First-principles data

PBEsol on HSE06 geometries predicts that Al on B's site in h-BN (space group P63/mmc) (at the measured lattice, charge -1, spin 1/2, about Cs symmetry) (remark: this charge is never the stable one) has a total spin population on the Al atoms of 0.23 electrons, a total spin population on the B atoms of 0.50 electrons and a total spin population on the N atoms of 0.28 electrons. DD-PBE0 on HSE06 geometries gives Ta on Al's site in α-Al2O3 (space group R-3c) (charge -1, spin 3/2, about C3 symmetry) a total spin population on the Al atoms of 0.13 electrons, a total spin population on the O atoms of 0.80 electrons and a total spin population on the Ta atoms of 2.06 electrons. HSE06 gives an Al–Ta defect pair (Al_Hf–Ta_Hf) in o-HfO2 (space group Pca21) (charge +1, spin 1/2, about C1 symmetry) (remark: the electron may be partly the host's own) a total spin population on the Al atoms of -0.01 electrons, a total spin population on the Hf atoms of -0.02 electrons, a total spin population on the O atoms of 1.03 electrons and a total spin population on the Ta atoms of 0.00 electrons. PBEsol on HSE06 geometries predicts that an Al–O defect pair (Al_Si–O_N) in sinoite (Si2N2O) (charge -1, spin 1/2, about C1 symmetry) (remark: this charge is never the stable one) has a total spin population on the Al atoms of 0.00 electrons, a total spin population on the N atoms of 0.22 electrons, a total spin population on the O atoms of 0.14 electrons and a total spin population on the Si atoms of 0.63 electrons. PBEsol on HSE06 geometries predicts that an Al–Al defect pair (Al_Si–Al_Si) in zircon (ZrSiO4) (charge -1, spin 1/2, about Cs symmetry) (remark: this charge is never the stable one) has a total spin population on the Al atoms of -0.01 electrons, a total spin population on the O atoms of 1.04 electrons, a total spin population on the Si atoms of 0.00 electrons and a total spin population on the Zr atoms of -0.03 electrons. DD-PBE0 on HSE06 geometries gives a Pd atom occupying an Al lattice site in wurtzite AlN (charge +2, spin 1/2, about Cs symmetry) a total spin population on the Al atoms of 0.03 electrons, a total spin population on the N atoms of 0.64 electrons and a total spin population on the Pd atoms of 0.33 electrons. r²SCAN on HSE06 geometries gives an Al–H defect pair (Al_Ti–H_i) in anatase (TiO2) (charge +1, spin 1/2, about Cs symmetry) (remark: a lower, rearranged state exists) a total spin population on the Al atoms of -0.01 electrons, a total spin population on the H atoms of 0.00 electrons, a total spin population on the O atoms of 1.05 electrons and a total spin population on the Ti atoms of -0.05 electrons. DD-PBE0 on HSE06 geometries gives an Al–La defect pair (Al_Zr–La_Hf) in HfZrO4 (space group Pc) (polar orthorhombic phase, Hf and Zr in alternate (001) planes, charge -1, spin 1/2, about C1 symmetry) (remark: this charge is never the stable one) a total spin population on the Al atoms of -0.01 electrons, a total spin population on the Hf atoms of -0.02 electrons, a total spin population on the La atoms of 0.01 electrons, a total spin population on the O atoms of 1.02 electrons and a total spin population on the Zr atoms of 0.00 electrons. DD-PBE0 on HSE06 geometries gives an Al–Be defect pair (Al_C–Be_C) in C (space group Fd-3m) (charge +1, spin 1, about C3v symmetry) a total spin population on the Al atoms of 0.09 electrons, a total spin population on the Be atoms of 0.02 electrons and a total spin population on the C atoms of 1.89 electrons. PBEsol on HSE06 geometries gives Al on Si's site next to Ti on Si's site in β-Si3N4 (space group P63/m) (charge 0, spin 1/2, about C1 symmetry) a total spin population on the Al atoms of 0.00 electrons, a total spin population on the N atoms of 1.00 electrons, a total spin population on the Si atoms of 0.01 electrons and a total spin population on the Ti atoms of 0.00 electrons. PBEsol on HSE06 geometries predicts that Al on Zr's site next to interstitial H in monoclinic ZrO2 (space group P21/c) (charge +1, spin 1/2, about C1 symmetry) (remark: a lower, rearranged state exists) has a total spin population on the Al atoms of 0.00 electrons, a total spin population on the H atoms of 0.00 electrons, a total spin population on the O atoms of 1.02 electrons and a total spin population on the Zr atoms of -0.02 electrons. HSE06 gives an Al atom occupying a Ge lattice site in α-quartz GeO2 (space group P3121) (charge +1, spin 1, about C2 symmetry) a total spin population on the Al atoms of -0.02 electrons, a total spin population on the Ge atoms of -0.03 electrons and a total spin population on the O atoms of 2.04 electrons.